Calculated properties

## gaseous TiBr⁺, cation of: titanium monobromide
ωB97M-V//ωB97X-D3(BJ) results
GS spin multiplicity: 3

## gaseous SiH(NH2), name: amidohydridosilicon
ωB97M-V//ωB97X-D3(BJ) results
GS spin multiplicity: 1

## gaseous Hf(MeCp)2(OMe)⁻, anion of: methoxobis(methylcyclopentadienyl)hafnium
ωB97M-V//ωB97X-D3(BJ) results
remark: more diffuse functions might bind the anion more
GS spin multiplicity: 1

## gaseous Ta(OH)⁻, anion of: hydroxotantalum
ωB97M-V//ωB97X-D3(BJ) results
GS spin multiplicity: 4